Simulation summary

fluorinated monoclinic HfO2(-111), with 18.3 F per nm², surface F atom (bonded to 2 Hf; 0.9 Å below the surface's top heavy atom; one of 9 alike)
functional: r2SCAN+rVV10
remark: the surface is metastable, as it has a lower form
F-Hf bond length (min): 2.04 Å
maximum F–Hf bond length: 2.32 Å